formula & case & method & remark & result \\
\hline
β-Si$_3$N$_4$(0001) with mixed NH$_2$ (6.0 per nm²) and NH (6.0 per nm²) termination & reaction N-H* + Si(nPr)(OMe)3 → N-Si(nPr)(OMe)2* + MeOH (first ligand exchange), cell cross-section 1.50 nm² parallel to the surface & r²SCAN+rVV10 & not checked against measurements & adsorption energy prior to reaction, negative for binding -0.77 eV; reaction energy with both reactants and products at infinite separation -0.03 eV; ΔE$_{rxn}$ from the separated reactants to the separated products, at the most favourable site found -0.12 eV; E$_{rxn}$ with the gaseous product still adsorbed, relative to the separated reactants -0.53 eV; desorption energy of the volatile product 0.50 eV \\
one Mo atom on a free-standing trigonal-prismatic (1H) WSe$_2$ monolayer missing one Se atom from its upper face & - & RPBE on r²SCAN+rVV10 geometries & the same calculation in r2SCAN+rVV10 missed its lab check & adsorption energy at the most stable site, relative to the isolated atom (positive = bound) 3.11 eV; energy change from an adatom on the pristine sheet to the most stable site -2.86 eV \\